Computed values

When cubic PbCoRhTi (F-43m, #216) is calculated with GGA-PBEsol (remark: not the ground state), the volume per atom is 15.3 A^3/atom.